DFT results

r2SCAN+SOC gives La2PoTe (space group P4/mmm) (remark: doubtful: it includes the strain energy of another functional's geometry) an energy of mixing from LaPo and LaTe in the Fm-3m structure of 7.759 meV/atom.